DFT results

a Si dangling bond (backed by three O) near the interface of SiO2 on Si0.75Ge0.25(001) strained to Si, 3.6 Å into the amorphous SiO2 from interface 2, total charge 0, reaction: Si-H + H′2 → Si-H′ + HH′ / DFT-r2SCAN (remark: one path at one site in one model; the same calculation in HSE06 missed its lab check) / relative energy of the initial configuration (zero: neutral passivated defect alone + gaseous H2) 0.28 eV / TS energy vs. isolated neutral passivated site + H2(g) 2.62 eV / final-state energy relative to the isolated neutral passivated site and gas-phase H2 -0.01 eV
a Ge dangling bond (backed by three O) near the interface of GeO2 on Ge(001), 3.7 Å into the amorphous GeO2 from interface 2, total charge 0, reaction: Ge-H + H′2 → Ge-H′ + HH′ / DFT-HSE06 (remark: one path at one site in one model; not checked against measurements) / relative energy of the initial configuration (zero: neutral passivated defect alone + gaseous H2) -0.01 eV / TS energy vs. isolated neutral passivated site + H2(g) 3.25 eV
a Ga dangling bond (backed by three N) near the interface of Si3N4 on the polar faces of GaN, 0.6 Å into the GaN from interface 1, the Ga face, (0001), of GaN against Si3N4, total charge 0, reaction: Ga-H + H′2 → Ga-H′ + HH′ / HISS (remark: one path at one site in one model; the H2 is bound to the site; not checked against measurements) / relative energy of the initial configuration (zero: neutral passivated defect alone + gaseous H2) 0.91 eV / TS energy vs. isolated neutral passivated site + H2(g) 1.63 eV / final-state energy relative to the isolated neutral passivated site and gas-phase H2 1.53 eV
C₃≡Si• centre near the nitrided SiO2/4H-SiC interfaces on the polar faces, 0.7 Å into the 4H-SiC from interface 1, the Si face, (0001), of 4H-SiC against nitrided SiO2, total charge 0, reaction: Si-H + H′2 → Si-H′ + HH′ / HISS (remark: one path at one site in one model; the same calculation in HSE06 missed its lab check) / relative energy of the initial configuration (zero: neutral passivated defect alone + gaseous H2) 0.32 eV / TS energy vs. isolated neutral passivated site + H2(g) 2.93 eV / final-state energy relative to the isolated neutral passivated site and gas-phase H2 0.32 eV
Si dangling bond with two Si and one O back bonds near the Si(001)/Al2O3 interface, 0.6 Å into the Si from interface 1, the upper (001) face of Si against Al2O3, total charge 0, reaction: Si-H + H′2 → Si-H′ + HH′ / DFT-HSE06 (remark: one path at one site in one model; this method missed its lab check) / relative energy of the initial configuration (zero: neutral passivated defect alone + gaseous H2) 0.21 eV / TS energy vs. isolated neutral passivated site + H2(g) 2.31 eV / final-state energy relative to the isolated neutral passivated site and gas-phase H2 0.21 eV
Ga dangling bond back-bonded to three N atoms near the Al2O3/Al0.25Ga0.75N(0001) interface, 0.9 Å into the Al0.25Ga0.75N from interface 1, the Ga face, (0001), of Al0.25Ga0.75N against Al2O3, total charge 0, reaction: Ga-H + H′2 → Ga-H′ + HH′ / r²SCAN+rVV10 (remark: one path at one site in one model; not checked against measurements) / relative energy of the initial configuration (zero: neutral passivated defect alone + gaseous H2) 0.77 eV / TS energy vs. isolated neutral passivated site + H2(g) 1.87 eV / final-state energy relative to the isolated neutral passivated site and gas-phase H2 0.40 eV
Si dangling bond backed by two O and one Si near the SiO2/Si(110) interface, 1.4 Å into the amorphous SiO2 from interface 1, total charge 0, reaction: Si-H + H′2 → Si-H′ + HH′ / r²SCAN+rVV10 (remark: one path at one site in one model; the same calculation in HSE06 missed its lab check) / relative energy of the initial configuration (zero: neutral passivated defect alone + gaseous H2) 0.37 eV / TS energy vs. isolated neutral passivated site + H2(g) 2.30 eV / final-state energy relative to the isolated neutral passivated site and gas-phase H2 -0.06 eV
twofold-coordinated O with a dangling bond (bonded to two Hf) near the a-HfO2/monolayer-WSe2 interface, 1.5 Å into the amorphous HfO2 from interface 1, total charge 0, reaction: O-H + H′2 → O-H′ + HH′ / HISS (remark: one path at one site in one model; not checked against measurements) / relative energy of the initial configuration (zero: neutral passivated defect alone + gaseous H2) 0.00 eV / TS energy vs. isolated neutral passivated site + H2(g) 2.07 eV / final-state energy relative to the isolated neutral passivated site and gas-phase H2 0.08 eV
dangling bond of N3≡Si• type near the Si3N4 interface with both polar faces of Al0.25Ga0.75N, 5.1 Å into the amorphous Si3N4 from interface 2, the N face, (000-1), of Al0.25Ga0.75N against Si3N4, total charge 0, reaction: Si-H + H′2 → Si-H′ + HH′ / r²SCAN+rVV10 (remark: one path at one site in one model; not checked against measurements) / relative energy of the initial configuration (zero: neutral passivated defect alone + gaseous H2) 0.34 eV / TS energy vs. isolated neutral passivated site + H2(g) 2.62 eV
Si dangling bond (back-bonded to two Ge and one Si) near the HfO2/SiO2/Si0.75Ge0.25(001) interface with Si0.75Ge0.25 strained to Si, 0.6 Å into the Si0.75Ge0.25 from interface 4, the lower (001) face of Si0.75Ge0.25 against SiO2, total charge 0, reaction: Si-H + H′2 → Si-H′ + HH′ / DFT-HSE06 (remark: one path at one site in one model; this method missed its lab check) / relative energy of the initial configuration (zero: neutral passivated defect alone + gaseous H2) 0.36 eV / final-state energy relative to the isolated neutral passivated site and gas-phase H2 0.36 eV
N_2O≡Si dangling bond near the Si(001)/Si4O5N2 interface, 4.1 Å into the amorphous Si4O5N2 from interface 1, total charge 0, reaction: Si-H + H′2 → Si-H′ + HH′ / r²SCAN+rVV10 (remark: one path at one site in one model; not checked against measurements) / relative energy of the initial configuration (zero: neutral passivated defect alone + gaseous H2) -0.04 eV / TS energy vs. isolated neutral passivated site + H2(g) 1.88 eV / final-state energy relative to the isolated neutral passivated site and gas-phase H2 -1.14 eV
O dangling bond backed by one Hf near the amorphous HfO2/monolayer WS2 interface, 1.4 Å into the amorphous HfO2 from interface 1, total charge 0, reaction: O-H + H′2 → O-H′ + HH′ / RPBE (remark: one path at one site in one model; not checked against measurements) / relative energy of the initial configuration (zero: neutral passivated defect alone + gaseous H2) 0.43 eV / final-state energy relative to the isolated neutral passivated site and gas-phase H2 0.51 eV
N dangling bond bonded to two Si, close to the interface of Si2N2O on (001) Si, 4.6 Å into the amorphous Si2N2O from interface 1, total charge 0, reaction: N-H + H′2 → N-H′ + HH′ / RPBE (remark: one path at one site in one model; not checked against measurements) / relative energy of the initial configuration (zero: neutral passivated defect alone + gaseous H2) 0.88 eV / final-state energy relative to the isolated neutral passivated site and gas-phase H2 0.88 eV
AsGaIn≡As• centre near the interface of Al2O3 on As-terminated In0.5Ga0.5As(001), 1.3 Å into the In0.5Ga0.5As from interface 1, the upper As-terminated (001) face of In0.5Ga0.5As against Al2O3, total charge 0, reaction: As-H + H′2 → As-H′ + HH′ / r²SCAN+rVV10 (remark: one path at one site in one model; not checked against measurements) / relative energy of the initial configuration (zero: neutral passivated defect alone + gaseous H2) 0.01 eV / TS energy vs. isolated neutral passivated site + H2(g) 2.15 eV / final-state energy relative to the isolated neutral passivated site and gas-phase H2 0.47 eV
a Ga dangling bond (backed by two As and one O) near the interface of Al2O3 on Ga-terminated GaAs(001), 0.8 Å into the GaAs from interface 1, the upper cation-terminated (001) face of GaAs against Al2O3, total charge 0, reaction: Ga-H + H′2 → Ga-H′ + HH′ / RPBE (remark: one path at one site in one model; the start was held apart, and is no minimum; not checked against measurements) / relative energy of the initial configuration (zero: neutral passivated defect alone + gaseous H2) 2.00 eV